Simulation summary

| formula | symmetry | system | functional | result |
|---|---|---|---|---|
| ordered Ga0.5Al0.5P0.25Sb0.75 | No. 25 | - | PBEsol | formation energy -0.17 eV per atom |
| N8Sc5Y3 | No. 8 | point defect S_N (site 4 of 8), site fraction 1/16 | PBEsol | density of states within about 0.4 eV of the Fermi level 0.080 states/eV per atom |
| MgC2 | P42/mnm | - | N12-SX | calculated widest gap near the Fermi level 3.926 eV; calculated gap between filled and empty levels 3.926 eV |
| Au2InNi2 | No. 15 | - | mBEEF | density of states within about 0.4 eV of the Fermi level 0.645 states/eV per atom |
| NiO2Rb3(100) | No. 136 | 9.3 Å thick film | PBEsol | density of states within about 0.2 eV of the Fermi level 1.004 states/eV per atom; spin polarisation near the Fermi level -90.58 %; largest spin moment on one atom 0.855 μB |
| AsBaPRu2 | No. 107 | - | r2SCAN | lattice constant a 4.090 Å; lattice constant c 12.37 Å |
| Al5S6 | C2/m | - | PET-MAD-S 1.6 (machine-learned potential) | volume 17.4 Å³ per atom |
| Sr2Pt3Al4Ge | P-4m2 | In substituting for Ge, 1 in 4 | rev-vdW-DF2 | density of states within about 0.4 eV of the Fermi level 0.492 states/eV per atom |